Computed values

Co2NiSi3, (11-20) thin film, ~8 Å thick ({110} of the parent cubic lattice), outermost Co replaced by Ir
functional: DFT-PBEsol
electron work function: 4.76 eV

SrRhAl4Si2 [P4/mmm], Ag substituting for Rh, 25% Ag
functional: MS-PBEl
average DOS within approximately ±0.4 eV of the Fermi level: 0.244 states/eV per atom

orthorhombic CaLa2Cu4Si4 [#71], neutral vacant Cu site (Va_Cu) (4-fold site), supercell of 33 atoms
functional: DFT-PBEsol
average DOS within approximately ±0.4 eV of the Fermi level: 0.489 states/eV per atom

Zr2TiZn3, (101) thin film, ~12 Å thick ({310} of the parent cubic lattice), outermost Zn replaced by Cu
functional: DFT-r2SCAN
remark: doubtful: the cells may be in different spin or electronic states, so their differences needn't come from the stated change
average DOS within approximately ±0.2 eV of the Fermi level: 0.626 states/eV per atom

Ti4Fe [I4/m], (101) surface, 11.0 Å film
functional: rev-vdW-DF2
electron work function: 3.50 eV

BaCaSnAsP [Cmc21]
functional: DFT-r2SCAN
hole effective mass mh* harmonically averaged over directions: 0.332 m_0
ΔH_mix relative to BaCaSnAs2 (Cmc21) and BaCaSnP2 (Cmc21): 12.20 meV per atom

orthorhombic SnTeS4 [#31], nanosheet, 2-layer-thick film
functional: TASK
remark: doubtful
average electron effective mass: 0.33 m_0

trigonal HfSn2Pt2S10 [#156], neutral Cu interstitial (Cu_i), supercell of 45 atoms
functional: DFT-r2SCAN
remark: doubtful
net spin magnetic moment per cell: 0.329 μB
highest spin magnetic moment among all atomic sites: 0.026 μB

orthorhombic ScHfRuIr [#44]
functional: PBEsol+DMFT
long-time d-shell moment in the paramagnet (maximum over sites): 0.046 μB
maximum equal-time d-shell moment: 1.440 μB
quasiparticle mass renormalisation: 1.061

orthorhombic Ti2V2GaS8 (110) [#44], d_slab = 14.5 Å
functional: DFT-r2SCAN
average nearest-neighbour interatomic distance: 2.312 Å
vertical distance between the film's topmost and bottommost nuclei: 12.76 Å
minimum nearest-neighbour distance: 2.239 Å

trigonal Sn5Ge7 [#143], substitutional As on the Ge site (As_Ge) (next to 4 Sn), 1-in-21 replacement
functional: DFT-r2SCAN
lattice constant a: 7.396 Å
length of lattice vector c: 7.056 Å
average bond length at the dopant site (4 nearest neighbors): 2.666 Å
ΔV_atom/V_atom: 0.337 %

trigonal SbSe [#164], substitutional S on the Se site (S_Se) (site 3 of 3), 1-in-24 replacement
functional: SOGGA11-X
remark: doubtful
calculated maximum gap around the Fermi energy: 0.567 eV
calculated HOMO-LUMO energy gap ΔEHL: 0.567 eV